Q: What does PET-OMat-S (machine-learned potential) give for L12 NbRu₃ (-1.6% biaxial strain in the (111) plane) (remark: without LO-TO splitting)?
A: The ω_max(Γ) is 218 1/cm.